Task: estimate the LDA result for Sc₅SeTe₄ (R3̄m, #166).
Answer: E_f -1.35 eV/atom

Task: estimate the PBEsol+D3 result for ZnSnO2 (Pmmn) (remark: doubtful: it includes the strain energy of another functional's geometry).
Answer: E_f -1.15 eV/atom

Q: What does MACE-MPA-0 (machine-learned potential) give for Na4CuP2 (R-3m)?
A: The E_f is -0.31 eV/atom.

Task: estimate the revTPSS result for MgCoSn₂ (Cmcm, #63) (remark: doubtful: it includes the strain energy of another functional's geometry).
Answer: E_f -0.19 eV/atom